Calculations on Ge3Si3N8 (space group P3) (+1% biaxial strain in the (11-20) plane) with PBEsol yield a lattice parameter along the a axis of 8.064 angstrom, a c of 5.881 angstrom, a D_calc of 4.190 g/cm³, an avg. NN distance r_NN of 1.774 angstrom, a shortest bond length from Si to its first coordination sphere of 1.735 angstrom and a first-shell Si bond distance (max.) of 1.772 angstrom.